Computed values

Formula & Symmetry & System & Functional & Remark & Result \\
\hline
Ba & - & (0001)-cut slab, around 14 angstroms thick, outermost barium swapped out for europium & LDA+U & doubtful & mean density of states in a window of roughly ±0.2 eV centred on EF 1.383 states/eV per atom \\
alpha-Sr2CrO4(001) slab & I4/mmm, tetragonal & film 12.6 angstroms in thickness & LDA & - & mean density of states in a window of roughly ±0.2 eV centred on EF 0.410 states/eV per atom; spin polarization near EF 87.34 %; largest atomic spin magnetic moment 1.589 μB \\
SrLa5Ag6 & - & (010)-cut slab, ~8 Å thick ({110} of the parent cubic lattice), outermost Ag replaced by Mg & PBEsol & doubtful & mean density of states in a window of roughly ±0.2 eV centred on EF 1.378 states/eV per atom \\
BaY3Ru & P63/mmc, hexagonal & - & r²SCAN+rVV10+SOC & - & mean density of states in a window of roughly ±0.2 eV centred on EF 0.962 states/eV per atom \\
Nb2Co3Sn(10-10) slab & P63/mmc, hexagonal & film 8.6 angstroms in thickness & r2SCAN & - & mean density of states in a window of roughly ±0.2 eV centred on EF 1.143 states/eV per atom \\
ScPt2In(110) slab & P4/mmm, tetragonal & film 21.9 angstroms in thickness & SCAN+rVV10 & - & mean density of states in a window of roughly ±0.2 eV centred on EF 0.368 states/eV per atom \\
CuNb2Se6 & C2/m, monoclinic & - & vdW-DF-cx & - & mean density of states in a window of roughly ±0.2 eV centred on EF 0.357 states/eV per atom \\
SrAu2Zn2(100) slab & I4/mmm, tetragonal & film 6.3 angstroms in thickness & r²SCAN+D3(BJ) & doubtful & mean density of states in a window of roughly ±0.2 eV centred on EF 0.365 states/eV per atom \\
MgScNi & Cmcm & - & HSE06 & - & mean density of states in a window of roughly ±0.2 eV centred on EF 0.494 states/eV per atom \\
SrAgCu & - & (11-20)-cut slab, around 11 angstroms thick, outermost silver swapped out for cadmium & BLYP & doubtful & mean density of states in a window of roughly ±0.2 eV centred on EF 0.484 states/eV per atom \\
RuNi2Cu & P4/mmm & - & LDA & - & mean density of states in a window of roughly ±0.2 eV centred on EF 1.166 states/eV per atom; average electron speed at the Fermi level 2.500 10⁵ m/s; polycrystalline shear modulus in the Voigt-Reuss-Hill approximation 118.4 GPa; VRH Young's modulus 309.0 GPa; elastic stiffness coefficient c11 425.2 GPa; elastic stiffness coefficient c12 165.2 GPa \\
SrAu3Sn3 & Pmmn & (010) surface, 11.2 Å film & r2SCAN & - & mean density of states in a window of roughly ±0.2 eV centred on EF 0.331 states/eV per atom \\
V2MoPd(110) slab & P4/mmm, tetragonal & film 4.3 angstroms in thickness & r²SCAN+SOC & - & mean density of states in a window of roughly ±0.2 eV centred on EF 1.078 states/eV per atom \\
CoAg(10-10) slab & P-3m1, trigonal & film 7.0 angstroms in thickness & PBEsol & - & mean density of states in a window of roughly ±0.2 eV centred on EF 0.920 states/eV per atom; spin polarization near EF -65.46 %; largest atomic spin magnetic moment 1.828 μB \\
CdSnSeTe & R3m, rhombohedral & atomically thin sheet, 4L & vdW-DF-C09 & - & mean density of states in a window of roughly ±0.2 eV centred on EF 0.120 states/eV per atom \\
RhAl3(11-20) slab & P63/mmc, hexagonal & film 8.5 angstroms in thickness & PBEsol & - & mean density of states in a window of roughly ±0.2 eV centred on EF 0.333 states/eV per atom \\